Q: What does GGA-PBEsol give for Mn<sub>6</sub>Fe<sub>3</sub>GeSi<sub>2</sub> [#164]?
A: The volume is 11 Å³/atom.

Task: estimate the r²SCAN result for TiMoCoAl5 [P4/mmm] (+0.5% uniaxial strain along [100]).
Answer: density of states within about 0.2 eV of the Fermi level 0.617 states/eV per atom

Q: What does SevenNet-0 (machine-learned potential) give for Ti<sub>3</sub>SiO<sub>8</sub> [#12]?
A: The volume is 10 Å³/atom.

Q: What does GGA-PBEsol give for PbSnSeTe [P4/mmm] (-3% biaxial strain in the (001) plane)?
A: The strain normal to the (001) plane is 0.285 %.